CoTe3 (Pnnm) | r2SCAN+rVV10, with independent particles | film extinction coefficient at 365 nm 3.20 | optical constant n of the film at a wavelength of 365 nm 2.74
cadmium thioaluminate (Imma) | r2SCAN meta-GGA | elastic shear modulus 10 GPa | modulus of elasticity 29 GPa
zinc silicon nitride (I-42d) | r2SCAN meta-GGA | E_f -0.96 eV atom⁻¹
Ga2Al3P3Se3 (Pmc21) | r2SCANh | V/N 22.5 Å^3/atom